{"compound": "Sc₃Ni₂Cu", "space_group": "P3̄m1, no. 164", "method": "DFT (r2SCAN)", "computed electronic band gap [eV]": 0.00}
{"compound": "RbYVCl₆", "space_group": "P3̄1c, no. 163", "method": "r²SCAN+U+rVV10", "m_h* (ab plane) [m_0]": 50}